Calculated properties

compound, case, theory, remark, result
gaseous Ru(allyl)Br(CO), name: (allyl)bromo(carbonyl)ruthenium, G0W0@ωB97X-D3(BJ)//ωB97X-D3(BJ), not checked against measurements, "ionisation energy of occupied level 13, counted from the highest, degenerate levels grouped 15.9 eV; ionisation energy of occupied level 14, counted from the highest, degenerate levels grouped 17.4 eV; ionisation energy of occupied level 15, counted from the highest, degenerate levels grouped 18.9 eV; ionisation energy of occupied level 16, counted from the highest, degenerate levels grouped 19.7 eV; ionisation energy of occupied level 17, counted from the highest, degenerate levels grouped 22.7 eV; ionisation energy of occupied level 18, counted from the highest, degenerate levels grouped 22.8 eV"
gaseous Pt(acac)2, name: bis(acetylacetonato)platinum, G0W0@ωB97X-D3(BJ)//ωB97X-D3(BJ), not checked against measurements, "ionisation energy of occupied level 13, counted from the highest, degenerate levels grouped 13.6 eV; ionisation energy of occupied level 14, counted from the highest, degenerate levels grouped 13.8 eV; ionisation energy of occupied level 15, counted from the highest, degenerate levels grouped 14.3 eV; ionisation energy of occupied level 16, counted from the highest, degenerate levels grouped 14.4 eV; ionisation energy of occupied level 17, counted from the highest, degenerate levels grouped 14.4 eV; ionisation energy of occupied level 18, counted from the highest, degenerate levels grouped 14.7 eV"
gaseous Mo(NtBu)Me2, name: (tert-butylimido)dimethylmolybdenum, G0W0@ωB97X-D3(BJ)//ωB97X-D3(BJ), not checked against measurements, "ionisation energy of occupied level 13, counted from the highest, degenerate levels grouped 13.6 eV; ionisation energy of occupied level 14, counted from the highest, degenerate levels grouped 14.0 eV; ionisation energy of occupied level 15, counted from the highest, degenerate levels grouped 15.3 eV; ionisation energy of occupied level 16, counted from the highest, degenerate levels grouped 15.6 eV; ionisation energy of occupied level 17, counted from the highest, degenerate levels grouped 17.7 eV; ionisation energy of occupied level 18, counted from the highest, degenerate levels grouped 21.2 eV"
gaseous B(SiMe3)Cl2, name: dichloro(trimethylsilyl)borane, G0W0@ωB97X-D3(BJ)//ωB97X-D3(BJ), not checked against measurements, "ionisation energy of occupied level 13, counted from the highest, degenerate levels grouped 22.2 eV; ionisation energy of occupied level 14, counted from the highest, degenerate levels grouped 23.1 eV; ionisation energy of occupied level 15, counted from the highest, degenerate levels grouped 25.3 eV; ionisation energy of occupied level 16, counted from the highest, degenerate levels grouped 26.2 eV"
gaseous As(NHMe)3, name: tris(methylamino)arsine, G0W0@ωB97X-D3(BJ)//ωB97X-D3(BJ), -, "ionisation energy of occupied level 13, counted from the highest, degenerate levels grouped 15.7 eV; ionisation energy of occupied level 14, counted from the highest, degenerate levels grouped 16.6 eV; ionisation energy of occupied level 15, counted from the highest, degenerate levels grouped 18.8 eV"
gaseous Ru(OAc)3, name: tris(acetato)ruthenium, G0W0@ωB97X-D3(BJ)//ωB97X-D3(BJ), not checked against measurements, "ionisation energy of occupied level 13, counted from the highest, degenerate levels grouped 14.6 eV; ionisation energy of occupied level 14, counted from the highest, degenerate levels grouped 15.9 eV; ionisation energy of occupied level 15, counted from the highest, degenerate levels grouped 16.1 eV; ionisation energy of occupied level 16, counted from the highest, degenerate levels grouped 16.4 eV; ionisation energy of occupied level 17, counted from the highest, degenerate levels grouped 16.4 eV; ionisation energy of occupied level 18, counted from the highest, degenerate levels grouped 16.9 eV"
gaseous RhH(OAc)2, name: bis(acetato)hydridorhodium, G0W0@ωB97X-D3(BJ)//ωB97X-D3(BJ), not checked against measurements, "ionisation energy of occupied level 13, counted from the highest, degenerate levels grouped 16.8 eV; ionisation energy of occupied level 14, counted from the highest, degenerate levels grouped 18.6 eV; ionisation energy of occupied level 15, counted from the highest, degenerate levels grouped 24.4 eV; ionisation energy of occupied level 16, counted from the highest, degenerate levels grouped 30.3 eV; ionisation energy of occupied level 17, counted from the highest, degenerate levels grouped 33.5 eV"
gaseous FeH(CO)2, name: dicarbonylhydridoiron, G0W0@ωB97X-D3(BJ)//ωB97X-D3(BJ), not checked against measurements; a ground state's spin is unsure, "ionisation energy of occupied level 13, counted from the highest, degenerate levels grouped 16.6 eV; ionisation energy of occupied level 14, counted from the highest, degenerate levels grouped 19.7 eV; ionisation energy of occupied level 15, counted from the highest, degenerate levels grouped 35.7 eV"
gaseous NiCl(NH2), name: amidochloronickel, G0W0@ωB97X-D3(BJ)//ωB97X-D3(BJ), not checked against measurements, "ionisation energy of occupied level 13, counted from the highest, degenerate levels grouped 13.0 eV; ionisation energy of occupied level 14, counted from the highest, degenerate levels grouped 13.5 eV; ionisation energy of occupied level 15, counted from the highest, degenerate levels grouped 14.2 eV; ionisation energy of occupied level 16, counted from the highest, degenerate levels grouped 14.9 eV; ionisation energy of occupied level 17, counted from the highest, degenerate levels grouped 15.8 eV; ionisation energy of occupied level 18, counted from the highest, degenerate levels grouped 16.9 eV"
gaseous MnCp(NH2), name: amido(cyclopentadienyl)manganese, G0W0@ωB97X-D3(BJ)//ωB97X-D3(BJ), not checked against measurements, "ionisation energy of occupied level 13, counted from the highest, degenerate levels grouped 13.5 eV; ionisation energy of occupied level 14, counted from the highest, degenerate levels grouped 13.8 eV; ionisation energy of occupied level 15, counted from the highest, degenerate levels grouped 13.9 eV; ionisation energy of occupied level 16, counted from the highest, degenerate levels grouped 13.9 eV; ionisation energy of occupied level 17, counted from the highest, degenerate levels grouped 15.1 eV; ionisation energy of occupied level 18, counted from the highest, degenerate levels grouped 15.3 eV"
gaseous Ir(O2CH), name: (formato)iridium, G0W0@ωB97X-D3(BJ)//ωB97X-D3(BJ), not checked against measurements; a ground state's spin is unsure, "ionisation energy of occupied level 13, counted from the highest, degenerate levels grouped 16.3 eV; ionisation energy of occupied level 14, counted from the highest, degenerate levels grouped 17.1 eV; ionisation energy of occupied level 15, counted from the highest, degenerate levels grouped 20.3 eV; ionisation energy of occupied level 16, counted from the highest, degenerate levels grouped 30.6 eV; ionisation energy of occupied level 17, counted from the highest, degenerate levels grouped 33.6 eV"
gaseous Ph, name: phenyl radical, G0W0@ωB97X-D3(BJ)//ωB97X-D3(BJ), not checked against measurements, "ionisation energy of occupied level 13, counted from the highest, degenerate levels grouped 20.0 eV; ionisation energy of occupied level 14, counted from the highest, degenerate levels grouped 23.6 eV; ionisation energy of occupied level 15, counted from the highest, degenerate levels grouped 23.9 eV; ionisation energy of occupied level 16, counted from the highest, degenerate levels grouped 26.7 eV"
gaseous TaF4(NiPr2), name: (diisopropylamido)tetrafluorotantalum, G0W0@ωB97X-D3(BJ)//ωB97X-D3(BJ), not checked against measurements, "ionisation energy of occupied level 13, counted from the highest, degenerate levels grouped 15.5 eV; ionisation energy of occupied level 14, counted from the highest, degenerate levels grouped 15.5 eV; ionisation energy of occupied level 15, counted from the highest, degenerate levels grouped 15.7 eV; ionisation energy of occupied level 16, counted from the highest, degenerate levels grouped 15.9 eV; ionisation energy of occupied level 17, counted from the highest, degenerate levels grouped 16.4 eV; ionisation energy of occupied level 18, counted from the highest, degenerate levels grouped 16.5 eV"
gaseous Rh(OMe)3, name: trimethoxorhodium, G0W0@ωB97X-D3(BJ)//ωB97X-D3(BJ), not checked against measurements, "ionisation energy of occupied level 13, counted from the highest, degenerate levels grouped 30.4 eV"